1. Pt13Ag3 (space group Amm2), Zn substituting for Ag (next to 1 Ag and 11 Pt), 1 in 6: DFT-r2SCAN unit cell dimension a 7.928 angstrom, length of lattice vector b 7.941 angstrom, lattice constant c 7.856 angstrom, ⟨d⟩ from the doped site to its 12 NNs 2.767 angstrom, relative change in mean atomic volume -0.684 %